Simulation summary

Calculations on WMnSe4 (C2/m) with rev-vdW-DF2 yield an atomic volume of 20 Å³ per atom.
With DFT (PBEsol), we obtain for Ag₇Pt intermetallic (C2/m, no. 12) an enthalpy of formation of 0.0 eV/atom.
With DFT (r2SCAN), we obtain for Ru5Sn2Si (I4/mmm) (remark: doubtful: it relaxed to a cell whose proportions differ from the given one's by over 8%) an enthalpy of formation of 0.0 eV/atom.
With DFT (PBEsol), we obtain for Y4AsSb2Se (Imma) (Imma order with 62% unlike pairs) an atomic volume of 26 Å³ per atom.